First-principles data

* transition structure for gas-phase O-atom transfer, CoCl$_{2}$ + N$_{2}$O → CoOCl$_{2}$ + N$_{2}$, spin quartet: ωB97X-D3(BJ) length of the breaking N–O bond 1.63 Å, Mayer bond index of the breaking N···O bond 0.49, forming Co–O bond length 1.77 Å, Mayer bond order of the forming Co-O bond 0.96
* transition structure for gas-phase O-atom transfer, Ru(CH$_{2}$CHCHCH$_{2}$)(CO)$_{2}$ + N$_{2}$O → RuO(CH$_{2}$CHCHCH$_{2}$)(CO)$_{2}$ + N$_{2}$, reaction path with spin multiplicity 1: ωB97X-D3(BJ) length of the breaking N–O bond 1.59 Å, Mayer bond index of the breaking N···O bond 0.61, forming Ru–O bond length 2.00 Å, Mayer bond order of the forming Ru-O bond 0.68